crystal  symmetry  system  functional  remark  result
elementary step SiCl3N(CH3)2* + * → N(CH3)2* + SiCl3* on Si-terminated NiSi2(111)  -  -  harmonic transition-state theory on optB88-vdW//rev-vdW-DF2  the same calculation in rev-vdW-DF2 missed its lab check on barriers; only an estimate, as no saddle converged; further bonds break past the saddle  log10 of the forward rate coefficient in s⁻¹ at 200 °C 3.6; log10 of the forward rate coefficient in s⁻¹ at 300 °C 4.9; log10 of the forward rate coefficient in s⁻¹ at 400 °C 5.8; log10 kb (s⁻¹ per site, unit coverages) at 300 °C -2.0; log10 of the reactive uptake coefficient per gas-surface collision at T = 300 °C -6.5
In-Ga-Zn oxide (amorphous, 2:1:2 metal atomic ratio)  -  O atom (bonded to 1 In, 1 Ga and 2 Zn; 2.94 Å from the defect) at an O vacancy (charge 0; the missing O was bonded to 2 In, 1 Ga and 1 Zn; nearest metals Zn at 1.5 Å, In at 1.9 Å, Ga at 2.5 Å, In at 2.6 Å and Zn at 3.1 Å)  r2SCAN  not checked against measurements; a learned potential made the glass; with the core hole its sign may differ  O 1s binding energy shift in the initial-state approximation, relative to the O mean in the pristine film 0.36 eV; initial-state chemical shift of the O 1s XPS binding energy from the same atom's defect-free value 0.12 eV
amorphous SiO2 with 4.1 OH/nm²  -  band of the O-H stretch of hydrogen-bonded OH bonded to Si (one mode per cell) at the reacting site after the step O-H* + O-SiMe2(NMe2)* → (O)2SiMe2* + HNMe2 (earlier: SiMe2(NMe2)2 binds at O-H and loses NMe2 as HNMe2), cell area 1.5 nm²  PBEsol  not checked against measurements; one small patch, and a learned potential made the glass; the product may have lower forms  IR intensity per cell from the dynamic dipole normal to the surface 5.4 km/mol
wurtzite GaN with Zn on 16.7% of the cation sites and Hf on 16.7% of the cation sites  -  stress-free, one quasi-random Ga32Zn8Hf8N48 cell  HSE06 on r²SCAN+rVV10 geometries  this method missed its lab check  theoretical band gap (counting any defect levels) 2.54 eV
gaseous CClBr3⁺  -  doublet, rearranged, cation of: tribromochloromethane  ωB97X-D3(BJ)  the ion is at best metastable  minimum Hirshfeld spin population on any Br atom 0.00; maximum Hirshfeld spin population ρs(Br) 0.49
gas-phase ion-pair formation e⁻ + Br2 → Br⁺ + Br⁻ + e⁻  -  parent molecule: bromine  PBE0-D3(BJ)//ωB97X-D3(BJ)  not checked against measurements  thermochemical reaction threshold ΔE(0 K) 10.46 eV
monoclinic InGaZnO4  P2/m  Vac(Ga)-Vac(O) complex, ordered cation arrangement, at the O site with 2 Ga and 2 Zn nearest neighbours, mean distance 1.99 Å, net magnetization 1 μB in charge state +2 and 2 μB in charge state +1, metastable structure in charge state +2  DD-r²SCAN  may be a broken-symmetry spin state; one charge is never the lowest (negative U); such values missed their lab check  E_rel (q = +2, from the q = +1 geometry) 1.10 eV; Huang–Rhys factor S for relaxation in charge state +2 from the geometry of charge state +1 34; effective vibrational quantum ħΩ at charge +2 along the generalized coordinate Q between charge states +2 and +1 27 meV; E_rel (q = +1, from the q = +2 geometry) 1.18 eV; Huang–Rhys factor S for relaxation in charge state +1 from the geometry of charge state +2 34; effective vibrational quantum ħΩ at charge +1 along the generalized coordinate Q between charge states +2 and +1 31 meV
α-Al2O3  R-3c  C(Al) center, charge state +1, off-center C, free-carrier scattering neglected, defect concentration 1×10²⁰ cm⁻³  r²SCAN + T-matrix and Boltzmann transport  this method missed its lab check on dopants that give free carriers; the defect's scattering is probably a little low  average rate of phonon scattering by defects at 2 THz from bond-stiffness changes alone 1.5 ns⁻¹; average rate of phonon scattering by defects at 3 THz from bond-stiffness changes alone 7.7 ns⁻¹; average rate of phonon scattering by defects at 4 THz from bond-stiffness changes alone 27 ns⁻¹; average rate of phonon scattering by defects at 6 THz from bond-stiffness changes alone 210 ns⁻¹; average rate of phonon scattering by defects at 8 THz from bond-stiffness changes alone 200 ns⁻¹; average rate of phonon scattering by defects at 12 THz from bond-stiffness changes alone 210 ns⁻¹
wurtzite GaN  P63mc  As on N's site next to interstitial H, charge +1, Cs symmetry, local vibrational mode: the highest of 4, mainly a stretch of N-H  r2SCAN  the neighbours' giving way would lower it by roughly 2%  1D anharmonic fundamental frequency along this mode 2896 1/cm; anharmonic wavenumber of the first overtone 5535 1/cm; anharmonic fundamental wavenumber with deuterium substituted for hydrogen 2164 1/cm; anharmonic H/D frequency ratio 1.338; anharmonic frequency shift relative to the harmonic value -7.7 %
clean W(110)  -  surface W atom (bonded to H and 10 W; level with the adsorbate-free surface's top heavy atom; one of 2 alike) beside reacted SiH4 (split into SiH3 (on W) and H (on W)), 0.88 nm⁻² coverage  RPBE ΔSCF on r²SCAN+rVV10 geometries  its lab check passed, but had no case like this; other products may be lower  W 4f7/2 binding energy (referenced to the Fermi level, calibrated to one measured line) 31.19 eV; W 4f7/2 binding energy shift relative to the substrate peak -0.20 eV
bare RuAl(110)  -  surface Ru atom (bonded to 6 Al and 4 Ru, and to I of the adsorbate; 0.1 Å above the adsorbate-free surface's top heavy atom; one of 4 alike) beside intact adsorbed SiI4, coverage 1.00 per nm²  RPBE ΔSCF on r²SCAN+rVV10 geometries  its lab check passed, but had no case like this; its calibration, in a metal, may not carry over; at best metastable, as a reacted form is lower  Ru 3d5/2 binding energy (referenced to the Fermi level, calibrated to one measured line) 278.68 eV
4H-SiC  P63mc  interstitial N, 4H polytype, charge 0, spin 1/2, about Cs symmetry, nucleus: Si with 4 C at 1.87 to 1.89 Å, 3.09 Å from the atom with the most spin  DD-PBE0 on HSE06 geometries  the isotropic part lacks core polarization  ²⁹Si a_iso -9.10 MHz; A_dip(²⁹Si) (A∥ = A_iso + 2A_dip) -0.68 MHz
clean Co(0001)  -  surface Co atom (bonded to 12 Co; 1.9 Å below the surface's top heavy atom; one of 16 alike)  RPBE ΔSCF on r²SCAN+rVV10 geometries  its calibration, in a metal, may not carry over; about the mean of a spin-split line  Co 2p3/2 binding energy (referenced to the Fermi level, calibrated to one measured line) 778.39 eV
wurtzite Al0.67Sc0.33N with Ga on 25% of the cation sites  -  stress-free, one quasi-random Al20Sc16Ga12N48 cell, single domain  r2SCAN  not checked against measurements  33 component of the piezoelectric stress tensor e 2.10 C/m2; 31 component of the piezoelectric stress tensor e -0.64 C/m2; 15 component of the piezoelectric stress tensor e -0.24 C/m2; effective piezoelectric stress coefficient e31,f of a clamped film -1.84 C/m2
bare Al(111)  -  Cl atom (bonded to Al of the surface) of the adsorbed product of the step MoCl4* → MoCl3* + Cl* (earlier: MoCl5 dissociates at its bond to Cl), coverage 0.91 per nm²  PBEsol ΔSCF on r²SCAN+rVV10 geometries  its lab check passed, but had no case like this; the product may have lower forms  Cl 2p3/2 binding energy (referenced to the Fermi level, calibrated to one measured line) 198.54 eV
substitutional nitrogen impurity (N_O) in amorphous In-Ga-Zn-O of composition In:Ga:Zn = 4:2:3  -  O site originally coordinated by three In atoms at 2.07, 2.10 and 2.17 Å  HSE06 (relaxed in HSE06)  a learned potential made the glass; not checked against measurements, and a related check on crystals missed; one site in one model  energy of the oxygen vacancy filling reaction with half a molecule of N2 (defect charge 0 unfilled and -1 filled, Fermi level at the conduction band minimum, negative if favoured) 1.53 eV; energy of the oxygen vacancy filling reaction with half a molecule of N2 (defect charge +2 unfilled and -1 filled, Fermi level at the conduction band minimum, negative if favoured) 1.64 eV